Computed values

Formula & Theory & Remark & Electronic reaction energy [eV] & Reaction free energy with each gas at 1 bar (200 °C) [eV] & Reaction free energy with each gas at 1 bar (300 °C) [eV] & Reaction free energy with each gas at 1 bar (400 °C) [eV] \\
\hline
W(CH3)6 (g) + 3 N2H4 (g) = W (s) + 6 HCN (g) + 12 H2 (g) & optB88-vdW//rev-vdW-DF2 & this method missed its lab check, putting depositions too far uphill & 5.93 & -5.45 & -7.26 & -9.10 \\